Calculated properties

Q: What does r²SCAN give for a sheet of Hf3S2Se2Te2 in C2/m (1 layer)?
A: The vacuum work function is 4.88 eV.

Q: What does RPBE give for the (0001) surface of Cu2HfP2 in P-3m1 (12.1 Å film)?
A: The vacuum work function is 4.29 eV.

Task: estimate the GGA-PBEsol result for NiAs-type nickel monotelluride (11-20) (7.9 Å slab).
Answer: vacuum work function 4.62 eV

Task: estimate the LDA result for a nanosheet of 2H-lanthanum(II) bromide in #194 (2-layer-thick film).
Answer: vacuum work function 4.57 eV

Task: estimate the LDA result for the (10-10) surface of TiMoN2 in P-3m1 (9.8 Å film).
Answer: vacuum work function 4.23 eV

Q: What does GGA-PBE give for a (0001) film of WSi2 (about 9 Å thick, with V for the outermost W)?
A: The vacuum work function is 4.08 eV.

Q: What does GGA-PBE give for Ru3Si2VZr3 (10-10) in #189 (17.2 Å slab)?
A: The vacuum work function is 3.47 eV.

Q: What does GGA-PBE give for the (10-10) surface of PtCdAl2 in P-3m1 (3.6 Å film)?
A: The vacuum work function is 3.22 eV.

Q: What does GGA-PBE give for Heusler Co2FeGe (110) (6.0 Å slab)?
A: The vacuum work function is 4.54 eV.

Task: estimate the r²SCAN result for AsCoLi (100) in #129 (9.4 Å slab).
Answer: vacuum work function 4.26 eV

Q: What does r²SCAN give for CHfNTi (11-20) in #160 (9.4 Å slab)?
A: The vacuum work function is 3.18 eV.

Q: What does r2SCAN+rVV10 give for BiGaIrNi (100) in #31 (7.8 Å slab)?
A: The vacuum work function is 4.38 eV.

Q: What does revPBE give for Au2CdHfSn2 (11-20) in #160 (9.2 Å slab)?
A: The vacuum work function is 4.08 eV.

Task: estimate the GGA-PBEsol result for NbPdY (110) in #107 (4.6 Å slab).
Answer: vacuum work function 3.08 eV

Task: estimate the r²SCAN result for N2TaW (11-20) in #156 (4.5 Å slab).
Answer: vacuum work function 3.35 eV

Q: What does r²SCAN give for AuBi4CuSn4 (100) in #5 (13.2 Å slab)?
A: The vacuum work function is 4.18 eV.

Task: estimate the GGA-PBEsol result for the (110) surface of ScVGe4 in F222 (6.5 Å film).
Answer: vacuum work function 4.18 eV

Q: What does r²SCAN give for NiRu (110) in #123 (5.4 Å slab)?
A: The vacuum work function is 4.80 eV.

Task: estimate the GGA-PBEsol result for the (11-20) surface of TaSiC2 in R3m (9.6 Å film).
Answer: vacuum work function 4.08 eV

Q: What does LDA give for CHf2N2Ti (001) in #139 (20.6 Å slab)?
A: The vacuum work function is 2.85 eV.

Task: estimate the GGA-PBEsol result for iron diantimonide (001) in #58 (4.7 Å slab) (remark: doubtful).
Answer: vacuum work function 4.39 eV

Task: estimate the GGA-PBE result for a nanosheet of NbS4W in #8 (2-layer-thick film).
Answer: vacuum work function 5.98 eV

Task: estimate the GGA-PBE result for PbZn (110) in #221 (12.9 Å slab).
Answer: vacuum work function 3.82 eV

Q: What does r²SCAN give for a (100) surface slab of AsNbSi (film thickness ~10 Å)?
A: The vacuum work function is 4.49 eV.

Q: What does r2SCAN+D3(BJ) give for a sheet of HfTaS2Te2 in P2/m (1 layer)?
A: The vacuum work function is 4.64 eV.

Q: What does GGA-PBE give for delta′-niobium(III) nitride (11-20) in #194 (8.9 Å slab)?
A: The vacuum work function is 3.87 eV.
Experimentally, NbN (phase not stated) has a work function of 3.92 eV.

Q: What does GGA-PBEsol give for pyrite-type nickel disulphide (001) (5.5 Å slab)?
A: The vacuum work function is 5.08 eV.

Task: estimate the GGA-PBEsol result for NiPtSi2 (010) in #26 (11.6 Å slab).
Answer: vacuum work function 4.78 eV

Q: What does rev-vdW-DF2 give for CrSi4W (100) in #12 (7.7 Å slab) (remark: doubtful)?
A: The vacuum work function is 4.55 eV.

Task: estimate the GGA-PBE result for a (010) surface slab of MoTaW (approximately 14 Å thick, indexed in the unit cell of the ordered structure).
Answer: vacuum work function 4.58 eV

Q: What does PBEsol+D3(BJ) give for Cd_In (site 4 of 4) in a sheet of ordered InSe0.75S0.25 (25% Cd doping) (remark: doubtful)?
A: The vacuum work function is 5.76 eV.

Task: estimate the GGA-PBEsol result for Ir3Rh (100) in #139 (5.7 Å slab).
Answer: vacuum work function 5.42 eV